Simulation summary

cyclo[CCCHCH(O)CHCH](ads) + O(ads) → cyclo[CCCCHCH(O)CH](ads) + OH(ads) on Mo(110) was studied in r2SCAN+rVV10//rev-vdW-DF2 (remark: not checked against measurements), where its reaction energy at infinite separation of the adsorbed species equals 1.37 eV.